Calculations on a substitutional Ir impurity at the Sn site (Ir_Sn) in tetragonal Sn2TiO4 in P4_2/mbc (on 1 of 8 sublattice sites) with DFT-r2SCAN yield a net magnetic moment of the simulation cell (spin only) of 1 μ_B and a maximum local spin moment of 0.551 μ_B.